Calculated properties

According to r²SCAN, Hf4C2Sb (Cmcm) has an avg. Im ε_inter for λ from 800 to 2500 nm of 29.
According to r²SCAN, Ba3Zn2Si4 (C2/m) has an avg. Im ε_inter for λ from 800 to 2500 nm of 13.